First-principles data

According to r²SCAN+U, FeAl3O6 [R-3] (remark: the magnetic order is undecided) has a total magnetic moment per atom of 0.50 Bohr magnetons per atom.
According to r²SCAN+D4, F5NOS [P-1, No. 2] has a total magnetic moment per atom of 0.00 Bohr magnetons per atom.